First-principles data

[ωB97M-V/SMD//B3LYP-D4] F⁻-promoted hydrolytic cleavage of the Si–N bond of Si(NHSiH3)3-NH2 (a cluster representing silicon nitride) in water, associative attack at 1 molar etchant, with 3 more water molecules included explicitly (remark: this method missed its lab check; ωB97M-V's Si-N barriers are far below those from measured etch rates): effective activation Gibbs energy at 25 °C (maximum rise above the lowest preceding minimum, reactants included) = 103.9 kJ mol⁻¹, log10 of the Eyring rate constant per bond (s⁻¹) at 25 °C and 1 M etchant = -5.4, dilute-limit log k at 25 °C (k = second-order Eyring rate constant per bond in M⁻¹ s⁻¹) = -5.4
[ωB97M-V/C-PCM//B3LYP-D4] aqueous Ga-As scission with H2SO4 as the etching species (Ga(OH)2(H2O)-AsH2 cluster for GaAs), 1 M preassembled etchant plus 3 more explicit water molecules, initial binding of the incoming ligand at the metal, not the lowest channel identified (remark: this method missed its lab check; the vibrations don't confirm a saddle; the metal has fewer neighbors than in many solids, so may react far more easily than its film; the metal may hold too few waters; ωB97M-V's barriers on metals are below measured ones): effective activation Gibbs energy at 25 °C (maximum rise above the lowest preceding minimum, reactants included) = 81.9 kJ mol⁻¹
[ωB97M-V/SMD//B3LYP-D4] HF2⁻-induced rupture of the Ge–Ge bond in the model germanium cluster Ge(GeH3)(OH)2-GeH3 in water with NH4⁺ present, 3 extra explicit H2O, [preassociated etchant] = 1 M, associative alternative to the lowest-energy path found (remark: this method missed its lab check; ωB97M-V's barriers for Ge and SiGe are far above those from measured etch rates): effective activation Gibbs energy at 25 °C (maximum rise above the lowest preceding minimum, reactants included) = 125.8 kJ mol⁻¹
[ωB97M-V/C-PCM//B3LYP-D4] wet-chemical oxidation of the Ge-Ge bond in a Ge(GeH3)2(OH)-GeH3 cluster representing germanium by aqueous HO2⁻, etchant conc. 1 M, single-step oxidation, 3 added explicit H₂O (remark: this method missed its lab check; ωB97M-V's barriers for Ge and SiGe are far above those from measured etch rates): effective activation Gibbs energy at 25 °C (maximum rise above the lowest preceding minimum, reactants included) = 66.0 kJ mol⁻¹, log10 of the Eyring rate constant per bond (s⁻¹) at 25 °C and 1 M etchant = 1.2